First-principles data

[HSE06] monoclinic HfO2 (space group P21/c), Ru on Hf's site, net spin 2 μB at charge 0 and 1 μB at charge -1 (remark: the host also self-traps holes; from an extrapolated curve; such barriers missed their lab check, and real ones can be far lower): classical h⁺ capture barrier (CCD curve crossing, q_initial = -1) = 1.24 eV